Calculated properties

At the r2SCAN level, VCr2Ga2 (space group C2/m) shows a formation energy from the elements of -0.17 eV/atom. At the r2SCAN level, Hf6FeSi2 (space group No. 189) shows a net magnetic moment μ of 0.26 μB per atom. According to r²SCAN+rVV10, C17H18O3 (space group No. 2) has an E_hull of 191 meV/atom, a cohesive energy Ec of 4.94 eV/atom and a density ρ of 1.37 g/cm3. At the r²SCAN+rVV10 level, TlBr2Cl (space group No. 52) shows a ⟨q_Bader⟩(Tl) of 1.23 e, a ⟨q_Bader⟩(Br) of -0.35 e and a ⟨q_Bader⟩(Cl) of -0.52 e. At the r2SCAN level, Li2Nb2OsIrGa2 (space group P-4m2) shows a mean atomic volume of 14.4 Å^3/atom. At the HSE06 level, ordered Cs0.5Rb1.5InBr3 (space group No. 12) shows a computed lowest direct bandgap of 3.87 eV and a computed energy gap including spin-orbit interaction of 3.79 eV. At the r²SCAN+rVV10 level, Fr5PdO2Se (space group P4/mmm) shows an occupation n_4d per Pd atom of 8.9, a mean energy of the filled palladium 4d states measured from the Fermi level of -2.47 eV, an occupation n_2p per O atom of 5.2, a mean energy of the filled oxygen 2p states measured from the Fermi level of -2.89 eV, an occupation n_4p per Se atom of 5.3 and a mean energy of the filled selenium 4p states measured from the Fermi level of -1.58 eV. According to r²SCAN+rVV10 shifted to the HSE06 gap, Ag2Ga2Te3Se (space group C2) has a static refractive index n(0) of 2.96, an optical permittivity ε_opt of 8.77, an index of refraction n for 589 nm light of 3.49, a birefringence Δn at long wavelengths of 0.015, an optical birefringence at 589 nm of 0.091 and a lowest photon energy with direct absorption coefficient α_dir ≥ 1 μm⁻¹ of 1.42 eV. According to r2SCAN, La3PdAg (space group C2/m) has an average atomic basin volume of lanthanum from Bader analysis of 29.5 Å^3, an average atomic basin volume of palladium from Bader analysis of 30.2 Å^3 and an average atomic basin volume of silver from Bader analysis of 32.4 Å^3. According to r²SCAN shifted to the HSE06 gap, RbCrVS3 (space group No. 11) has a static refractive index n(0) of 3.12, an optical permittivity ε_opt of 9.76, a birefringence Δn at long wavelengths of 1.130, an optical birefringence at 589 nm of 0.603, a lowest photon energy with direct absorption coefficient α_dir ≥ 1 μm⁻¹ of 1.02 eV and a computed excess of the optical onset over the energy gap of 0.79 eV. According to r2SCAN, Ti9Fe2Ru18B8 (space group No. 127) has a first-neighbor distance r(Ru–B) of 2.15 Å, a first-neighbor distance r(Fe–B) of 2.51 Å, a first-neighbor distance r(Ti–Ru) of 2.54 Å and a first-neighbor distance r(Ti–B) of 2.63 Å. At the r²SCAN+rVV10 level, RbBr2Cl4 (space group No. 122) shows a formation energy from the elements of -0.75 eV/atom. At the r2SCAN level, Al5Si (space group Cm) shows a σ_abs/V for a small spherical nanoparticle in water at λ = 400–700 nm of 1.8 μm²/μm³ and a σ_abs/V for a small spherical nanoparticle in water at λ = 700–1350 nm of 0.52 μm²/μm³. According to r2SCAN, Sc6Pt2In (space group Immm) has a Sc 3d PDOS at EF (states/eV/Sc atom) of 0.93, a Pt 5d PDOS at EF (states/eV/Pt atom) of 0.097, an In 5s PDOS at EF (states/eV/In atom) of 0.008 and an In 5p PDOS at EF (states/eV/In atom) of 0.17. At the r²SCAN+rVV10 level, LaBrCl2 (space group No. 11) shows a formation energy from the elements of -2.68 eV/atom. According to r²SCAN shifted to the HSE06 gap, K2Sc2P2O (space group I4/mmm) has an ordinary-ray index of refraction at a wavelength of 589 nm of 2.74 and a n (E ∥ c, λ = 589 nm) of 3.77.